First-principles data

With r²SCAN+SOC, we obtain for TiNb5C3 (P31m) an atomic volume of 13.9 Å^3/atom.